Computed values

[r2SCAN meta-GGA] amorphous Ga-Zn oxide (Ga:Zn = 1:1), O atom (bonded to 2 Ga and 1 Zn; 2.28 Å from the defect) at an O vacancy with one H 2.2 Å away (charge -1; as H on metal; the missing O was bonded to 1 Ga and 3 Zn; the metals nearest to the vacant site are Zn at 1.5 Å, Zn at 1.9 Å, Zn at 2.1 Å, Ga at 2.3 Å and Ga at 3.4 Å) (remark: such values missed their lab check; a learned potential made the glass; the structure isn't a minimum in HSE06; metals trap two of the electrons): nuclear quadrupole coupling constant C_Q of ¹⁷O = 4.65 MHz, asymmetry η_Q of the quadrupole coupling tensor = 0.78